We ran LDA on the SrCaInN(001) surface in Cmcm, #63 (4.9 Å thick film) and found that its E_vac − EF is 2.10 eV.
When the BaNi2Ge(10-10) surface in P63/mmc, #194 (3.6 Å thick film) is calculated with r²SCAN, the E_vac − EF is 3.40 eV.
We ran HSE on a (0001) surface slab of CoNi3Cu2 (~12 Å thick, outermost Ni replaced by Pt) (remark: doubtful: the run may have ended in a false, metastable or unconverged electronic or spin state) and found that its E_vac − EF is 5.36 eV.
We ran TM on the Ti2WNi(110) surface in P4/mmm, #123 (10.9 Å thick film) and found that its E_vac − EF is 4.49 eV.
When a (100) surface slab of CaRuSn (~9 Å thick, indexed on the ordered crystal's axes, outermost Ca replaced by Y) is calculated with GGA-PBEsol, the E_vac − EF is 3.90 eV.
We ran GGA-PBEsol on the (11-20) surface of Ag3Al in P-6m2 (8.7 Å film) (remark: doubtful) and found that its E_vac − EF is 4.38 eV.
We ran HSE06+D3(BJ) on a 2D slab of HfZr2STe5 in Cm, #8 (2L) and found that its E_vac − EF is 4.90 eV.
When the (10-10) surface of HfRhAs in P-62m (11.4 Å film) is calculated with r²SCAN, the E_vac − EF is 3.77 eV.
We ran GGA-PBEsol on the Fe2Co2Ni(110) surface in I4mm, #107 (5.2 Å thick film) and found that its E_vac − EF is 4.81 eV.
We ran r2SCAN+SOC on the (0001) surface of CoPt2Al4 in R-3m (6.8 Å film) and found that its E_vac − EF is 4.49 eV.
We ran r2SCAN+SOC on the LiZrSe2(10-10) surface in P-3m1, #164 (9.6 Å thick film) and found that its E_vac − EF is 4.49 eV.
We ran GGA-PBEsol on the RhNi3(100) surface in I4/mmm, #139 (7.1 Å thick film) and found that its E_vac − EF is 5.07 eV.
We ran rVV10 on a (001) surface slab of Ta2Rh2In (~8 Å thick, indexed on the ordered crystal's axes, outermost Ta replaced by Mo) and found that its E_vac − EF is 4.73 eV.
We ran GGA-PBEsol on the CoPd3Ni4(100) surface in I4/mmm, #139 (5.5 Å thick film) and found that its E_vac − EF is 5.00 eV.
We ran BEEF-vdW on the RuCo4Ni2(100) surface in I4mm, #107 (6.3 Å thick film) (remark: doubtful: the cells may differ in a second way, such as a distortion that only some of them made, so their differences needn't come from the stated change) and found that its E_vac − EF is 4.69 eV.
We ran HSE on the ScZnIn2(001) surface in Cmcm, #63 (7.4 Å thick film) and found that its E_vac − EF is 3.90 eV.